{"formula": "cotunnite-type manganese(II) fluoride", "xc": "r2SCAN+U", "CBM effective mass [m0]": 0.48}
{"formula": "TlBBr3", "sg": "P21/c", "xc": "r2SCAN+rVV10", "Tl 6s PDOS per atom integrated over occupied states": 2.0, "occupied Tl 6s band center relative to the valence band maximum [eV]": -3.51, "Tl 6p PDOS per atom integrated over occupied states": 0.8, "B 2p PDOS per atom integrated over occupied states": 2.2, "Br 4p PDOS per atom integrated over occupied states": 5.2, "occupied Br 4p band center relative to the valence band maximum [eV]": -2.09}
{"formula": "triclinic C7H6N6O2", "sg": "P-1, #2", "xc": "r2SCAN+rVV10 shifted to the HSE06 gap", "refractive index n for 589 nm light polarised at 49° to the c axis": 1.57, "refractive index at 589 nm in another direction 49° from the c axis": 1.93, "RI at 589 nm (vibration direction 29° from b)": 2.22}
{"formula": "orthorhombic Mg3RhBi", "sg": "Pmma, #51", "xc": "r²SCAN", "shortest Mg–Rh bond length [Å]": 2.67, "closest Bi–Bi contact distance [Å]": 3.13}
{"formula": "orthorhombic Y3Al3Sn2", "sg": "Cmcm, #63", "xc": "r²SCAN", "average QTAIM charge of Y [e]": 1.46, "average QTAIM charge of Al [e]": -0.25, "average QTAIM charge of Sn [e]": -1.81}
{"formula": "monoclinic ScHfS3", "sg": "P21/m, #11", "xc": "r²SCAN", "average QTAIM charge of Sc [e]": 1.76, "average QTAIM charge of Hf [e]": 2.08, "average QTAIM charge of S [e]": -1.28}
{"formula": "Sr2Rh4Ge3Sb", "sg": "P-4m2", "xc": "r²SCAN", "stiffness matrix element C11 [GPa]": 164, "stiffness matrix element C12 [GPa]": 83.8, "stiffness matrix element C13 [GPa]": 92.6, "stiffness matrix element C33 [GPa]": 154, "stiffness matrix element C44 [GPa]": 47.7, "stiffness matrix element C66 [GPa]": 45.8}
{"formula": "monoclinic Fr2Cu3CoF12", "sg": "C2/m, #12", "xc": "r2SCAN+U", "ΔH_f [eV/atom]": -2.23}